Calculated properties

ωB97X-D3(BJ) run on the gas-phase protolysis Rh(MeCp)(chd) + HCOOH → Rh(HCOO)(chd) + MeCpH, MeCpH: 1-methylcyclopentadiene, chd: 1,3-cyclohexadiene finished: d(Rh–O) of the new bond in the first product = 2.15 Å, MBO of the newly formed Rh–O bond in product 1 = 0.77, Hirshfeld atomic charge of rhodium in product 1 = 0.35 e, d(H–C) of the new bond in the second product = 1.11 Å, Mayer bond order of the second product's new hydrogen–carbon bond = 0.92
DFT (r2SCAN) run on amorphous indium gallium zinc oxide with an atomic ratio of In:Ga:Zn = 1:3:6, O atom (neighbours Zn at 2.00 Å (which has 4 O), Zn at 2.04 Å (5 O), In at 2.28 Å (5 O), Zn at 2.37 Å (4 O), In at 2.53 Å (5 O); 2.25 Å from the defect) at an O vacancy with one H 2.8 Å away (charge 0; as H on metal; the missing O was bonded to 2 In, 1 Ga and 1 Zn; the metals nearest to the vacant site are In at 1.2 Å, Zn at 1.9 Å, Ga at 2.5 Å, In at 3.2 Å and Zn at 3.4 Å) (remark: not checked against measurements; a learned potential made the glass; it may ionize in a larger cell; this form is never the stable one in HSE06) finished: Fermi contact coupling A_iso of ¹⁷O = -123 MHz, oxygen-17 principal hyperfine parameter A of smallest magnitude = -110 MHz, oxygen-17 principal hyperfine parameter A of intermediate magnitude = -110 MHz, ¹⁷O hyperfine principal value (largest in magnitude) = -149 MHz
HSE06 on r²SCAN+rVV10 geometries run on planar-constrained hexagonal h-GaN with 12.5% of the cations replaced by Li and 12.5% by Ta, cell and ions relaxed to zero stress, single Ga36Li6Ta6N48 SQS cell (remark: not checked against measurements) finished: relative energy (wurtzite phase = 0) = 199.8 meV per formula unit
RPBE ΔSCF on r²SCAN+rVV10 geometries run on adsorbate-free Ir (111) facet, C atom (in CO; bonded to O, and to Ir of the surface) of reacted Co(CO)3(NO) (split into C2CoNO3 (on Ir) and CO (on Ir)), areal coverage of 0.98 per square nanometer (remark: its lab check passed, but had no case like this; other products may be lower) finished: binding energy of the C 1s photoemission line (zero at the Fermi level, calibrated using one measured line) = 285.96 eV
r²SCAN on HSE06 geometries run on BN in F-43m, iron substitutional on boron, charge 0, spin 5/2, about Td symmetry, nucleus: B with 4 N at 1.53 to 1.58 Å, 2.61 Å from the atom with the most spin, mean of 12 alike (remark: in a test radical the isotropic part was over 25% off the all-electron value) finished: isotropic component of the boron-11 hyperfine interaction = 1.65 MHz, ¹¹B anisotropic hyperfine constant b (A∥ = a + 2b) = 1.26 MHz
PBEsol on r²SCAN geometries run on NbSi2 in P6222, Na on Nb's site (remark: not checked against measurements) finished: solution energy of Na relative to bulk Na and bulk Nb = 4.17 eV
r²SCAN with semicore states run on amorphous In-Ga-Zn oxide (In:Ga:Zn = 4:1:1), In atom (bonded to 6 O at 2.10 to 2.48 Å), defect-free, quenched sample 5 (remark: such values missed their lab check, which had only other elements; a learned potential made the glass; the sign means little, as η is near 1) finished: ¹¹⁵In quadrupole coupling C_Q (eQV_zz/h) = 184 MHz
RPBE//rev-vdW-DF2 run on reaction 2 Ni(iPr-amd)2(g) + 7 Al(CH3)3(g) → Ni2Al3(s) + 4 Al(iPr-amd)(CH3)2(g) + 13 CH3(g), iPr-amd: N,N'-diisopropylacetamidinate (remark: this method missed its lab check, putting depositions too far uphill) finished: ΔE_rxn (electronic) = 10.46 eV, Gibbs reaction energy at 200 °C, all gases at 1 bar each = 4.61 eV, Gibbs reaction energy at 300 °C, all gases at 1 bar each = 3.60 eV, Gibbs reaction energy at 400 °C, all gases at 1 bar each = 2.61 eV
r²SCAN+rVV10 run on B1 PbS, arsenic substitutional on lead finished: Bader charge of the As atom in charge state +1 = 0.90 e
CCSD(T) with measured sublimation enthalpies and rev-vdW-DF2's formation energy of the solid run on reaction Ru(CO)5(g) + 3/2 AlH(CH3)2(g) → RuAl(s) + 1/2 Al(CH3)3(g) + 5 CO(g) + 3/2 CH4(g) finished: ΔH_rxn(298 K) = -0.95 eV
DFT (PBEsol) run on layered hexagonal (held flat) AlN with Mg on 8.33% of the cation sites and Hf on 8.33% of the cation sites, clamped to the wurtzite phase's (0001) plane at -2% biaxial strain, one quasi-random Al40Mg4Hf4N48 cell (remark: not checked against measurements) finished: lattice parameter a = 3.116 Å, c-axis length = 4.581 Å
ωB97X-D3(BJ) run on gas-phase ligand-exchange TS for RhCl3 + GeH4 → RhHCl2 + GeH3Cl, S = 0 pathway, step 1 of 2 finished: unsigned imaginary frequency ν_i = 115 cm^-1, Rh–Ge bond length (additional bond between the reactants) = 2.69 Å, Rh–Ge Mayer BO (additional inter-reactant bond) = 0.37, overall charge on the first reactant's atoms by Hirshfeld (stockholder) partitioning = -0.15 e
HSE06 + one-dimensional multiphonon theory run on Si, complex of a substitutional arsenic impurity and a nitrogen interstitial, total spin moment of 0 μB in the +2 charge state and 1 μB in the +1 charge state (remark: one charge is never the lowest (negative U); the pair isn't bound at some charges; such values missed their lab check badly, and real capture can be far faster) finished: hole trapping cross-section at 300 K, direct multiphonon mechanism, trap charge +1 before capture = 9.1e-17 cm², hole trapping cross-section at 150 K, direct multiphonon mechanism, trap charge +1 before capture = 3.7e-17 cm², hole trapping cross-section at 450 K, direct multiphonon mechanism, trap charge +1 before capture = 1.2e-16 cm², hole capture coefficient C_p at 300 K by direct multiphonon capture, initial charge state +1 = 1.4e-09 cm³/s, local Arrhenius activation energy of the cross-section for capturing a hole at charge +1, near 300 K = 0.02 eV
rev-vdW-DF2 run on reaction Ru(CH2CHCHCH2)(PhEt)* → Ru(cyclo[C(CH2CH2)CHCHCHCHCH])(CH2CHCHCH2)* + H* on Ru(10-15) precovered with 1.2 PhEt per nm², 1.69 nm² cell, PhEt: ethylbenzene (remark: this method missed its lab check on clean surfaces' barriers; the barrier may be too high, as the path starts above the reactants' lowest state; it binds differently on the clean surface) finished: coverage-induced shift of the transition-state energy from its clean-surface value, both relative to the gas phase = -0.22 eV
r²SCAN on HSE06 geometries run on alpha-Al2O3 in R-3c, La on Al's site next to Y on Al's site, charge +1, spin 1/2, about C1 symmetry, nucleus: O with 4 Al at 1.82 to 1.98 Å, 2.76 Å from the atom with the most spin finished: ¹⁷O nuclear quadrupole coupling e²Qq/h = 2.17 MHz, Voronoi spin population of the atom = 0.023 electrons
r²SCAN+rVV10 run on GaAs(110), with one OH on each top Ga and one H on each top As, band of the O-H stretch of hydrogen-bonded OH bonded to Ga (one mode per cell) at the reacting site after the step O-H* + MoO2Cl2 → O-MoO2Cl* + HCl, 1.4 nm² cell (remark: the product may have lower forms) finished: average length of the bonds undergoing the stretching vibration = 0.970 Å, bond-parallel Cartesian force constant k_∥ between the two bonded atoms = 45.8 eV/Å², H···O hydrogen-bond length = 1.93 Å
optB88-vdW//rev-vdW-DF2 run on H2* + Br* → HBr* + H* on the mixed hafnium–nitrogen-terminated (100) surface of HfN (remark: the same calculation in rev-vdW-DF2 missed its lab check; a lower path, on which other bonds change too, may exist; freeing the products takes more than this barrier; the path's real top is probably higher; probably too high; only an estimate, as no saddle converged; a reactant or product has no intact minimum) finished: activation barrier with respect to the separately adsorbed reactants = 1.93 eV
r²SCAN ΔSCF on HSE06 geometries run on (001)-oriented monoclinic HfO2 on amorphous SiO2, Si atom (bonded to 4 O at 1.59 to 1.81 Å; 3.5 Å from the defect's centre; 1.8 Å into the amorphous SiO2 from the interface) at an O vacancy with added 2 H (charge +4; 0.5 Å into the amorphous SiO2 from the interface) in a stack (remark: atoms' shifts narrowly missed their lab check; one small model of the interface; atoms move off their sites; the passivant doesn't stay bonded at the defect; the frozen core made Si's shifts 12% too large in test molecules) finished: Si 2p binding energy shift with respect to the same atom without the defect = 1.81 eV
rev-vdW-DF2 run on SiH4* dissociation to SiH3* and H* on the Ni/Si-terminated NiSi(111) surface at a preadsorbed Cl coverage of 6.9 nm⁻², periodic surface cell of 1.16 square nanometres (remark: this method missed its lab check on clean surfaces' barriers) finished: transition-state energy relative to the adsorbed reactant = 0.38 eV
hybrid DFT (HSE06) run on Ge dangling bond (backed by two Ge and one Si) with N in place of the Ge near the interface of SiO2 on relaxed Si0.25Ge0.75(001), 0.5 Å from interface 2 on the Si0.25Ge0.75 side (remark: one site in one model; this method missed its lab check) finished: Fermi contact coupling of 73Ge at the atom carrying the most spin, charge state -1 = -286.1 MHz
r²SCAN ΔSCF on r²SCAN+rVV10 geometries run on Ge(100)-(2×1), with one H on each dimer atom, F atom (in F2N; bonded to N; one of 2 alike) of reacted NF3 (split into F2N (on Ge) and F (on Ge)), coverage 0.78 per nm² (remark: other products may be lower; less sure, as electrons probably drifted into a level that the hole pulls down) finished: F 1s BE (vs. E_vac of the adsorbate-free surface, one-point calibration to experiment) = 690.34 eV
DD-PBE0 run on one Cl atom replacing one O atom in amorphous In-Ga oxide (In:Ga atomic ratio 3:1), average over sites (remark: a learned potential made the glass; not checked against measurements; the sites that gave a value needn't be typical; some of the neutral vacancies are shallow in r2SCAN, and may ionise in a larger cell) finished: Fermi level, counted upwards from the conduction band minimum, at which the ion takes two electrons and parts into a neutral O vacancy and a distant ion (charge +1) = 0.61 eV
r²SCAN ΔSCF on r²SCAN+rVV10 geometries run on bare monoclinic HfO2(001), surface Hf atom (bonded to 6 O, and to Cl of the adsorbate; 1.1 Å below the adsorbate-free surface's top heavy atom; one of 2 alike) beside intact adsorbed Si2Cl6, coverage 0.95 per nm² (remark: its lab check passed, but had no case like this; the surface is metastable, as it has a lower form; at best metastable, as a reacted form is lower; less sure for a transition metal in a compound) finished: Hf 4f7/2 chemical shift referenced to the substrate's own Hf 4f7/2 line = 0.23 eV, Hf 4f7/2 BE shift from the substrate line (initial-state part only) = 0.14 eV, final-state (screening) contribution to the Hf 4f7/2 binding energy shift from the substrate line = 0.09 eV
HSE06 on r²SCAN geometries run on amorphous indium gallium zinc oxide with an atomic ratio of In:Ga:Zn = 1:1:2, O atom (bonded to 2 Ga and 1 Zn; 3.30 Å from the defect) at interstitial H (charge -1; as a hydroxyl; nearest metals Ga at 2.3 Å, Zn at 2.5 Å, Ga at 2.5 Å, Ga at 2.8 Å and Zn at 3.0 Å) (remark: such values missed their lab check; a learned potential made the glass; metals trap two of the electrons, and in HSE06 such forms are almost never as stable as charge +1; includes a lasting rearrangement of the glass) finished: ¹⁷O quadrupolar coupling constant C_Q = 5.23 MHz